Computed values

Al2 Cl1 F1 O2 [P-1] by r2SCAN+rVV10 → formation energy -3.12 eV/atom
Al1 F5 Tl2 [P4/mmm] by r2SCAN → formation energy -2.88 eV/atom
Br3 Ge1 Rb1 [Pna21] by r2SCAN+rVV10 → formation energy -1.19 eV/atom
Ba2 Cu1 O4 Pd1 [C2/m] by r2SCAN → formation energy -1.81 eV/atom
Fe1 H6 Li1 Y1 [F-43m] by r2SCAN → formation energy -0.54 eV/atom
Cs1 F7 Y2 [Cmmm] by HSE06 → formation energy -4.07 eV/atom
alpha-OsP4 [P21/c] by r2SCAN → formation energy -0.45 eV/atom
WCo3B4 [Pm] by r2SCAN → formation energy -0.21 eV/atom
Ca1 F6 Si1 [R-3m] by HSE06 → formation energy -3.59 eV/atom; vs lab value: Ca1 F6 Si1 (tetragonal): formation enthalpy = -2824 kJ/mol (298.15 K)
La4Te3I [C2/m] by r2SCAN → formation energy -1.66 eV/atom
KMnVO4 [Cmcm] by r2SCAN+U → formation energy -2.26 eV/atom
Al3 In1 Se5 [R32] by HSEsol → formation energy -0.87 eV/atom
MnO [P42/mnm] by r2SCAN → formation energy -1.87 eV/atom; vs lab value: MnO (Fm-3m): formation enthalpy = -97 kcal/mol
Ra3Tm4O9 [R-3] by r2SCAN → formation energy -3.50 eV/atom
AlB2-type ScB2 [P6/mmm] by r2SCAN → formation energy -0.90 eV/atom; vs lab value: formation enthalpy = -307 kJ/mol (AlB2 type, solution calorimetry)
B2 Fe1 Mn1 W1 [Cmmm] by r2SCAN → formation energy -0.33 eV/atom
Mo6 O27 Os2 Rb2 [P-1] by r2SCAN+U → formation energy -1.75 eV/atom
H8 Zr7 [R-3m] by r2SCAN → formation energy -0.47 eV/atom
BaMgO2 [P3121] by HSE06 → formation energy -2.63 eV/atom
Cs2 Pd1 [Pnma] by PBE → formation energy 0.06 eV/atom
Se4 Ti1 Zr1 [P2/m] by r2SCAN+D3 → formation energy -1.41 eV/atom
Be4SiN4 [Cmcm] by PBE → formation energy -1.07 eV/atom
B2 Ta1 W1 [P63/mmc] by r2SCAN → formation energy 0.03 eV/atom
B2 C1 Ta1 W2 [Cmmm] by r2SCAN → formation energy -0.45 eV/atom
As1 Mn3 Se2 [R3m] by r2SCAN → formation energy -0.70 eV/atom
Mo5 P1 Si2 [I4/mcm], NSP calculation by PBE → formation energy -0.36 eV/atom
Ni1 O3 Te1 [Pnma] by r2SCAN → formation energy -1.09 eV/atom
Ca2 N2 Pd1 [Immm] by HSEsol → formation energy -0.48 eV/atom
Cs1 I5 La2 [I4/mcm] by r2SCAN+rVV10 → formation energy -1.67 eV/atom
C1 Ge3 Mn5 [P63/mcm] by PBE → formation energy -0.05 eV/atom
NaYMn2O6 [R32] by r2SCAN → formation energy -2.48 eV/atom
K1 Mn1 O2 [C2/m] by r2SCAN → formation energy -1.89 eV/atom